{"compound": "H-covered Ge(110)", "system": "reaction SnH4(g) + H* → SnH3* + H2(g) (exchange with a surface group; the two bonds swap partners) at a surface Ge atom, 1.36 nm² surface cell", "method": "r2SCAN+rVV10", "R(Sn-Ge) in the transition-state geometry, new bond [Å]": 3.54, "TS distance between the two H atoms that become bonded [Å]": 0.87, "d(Sn–H) at the TS (bond cleaved) [Å]": 2.11, "d(Ge–H) at the TS (bond cleaved) [Å]": 1.98, "lower bound on the imaginary mode frequency at the first-order saddle point [cm⁻¹]": 544}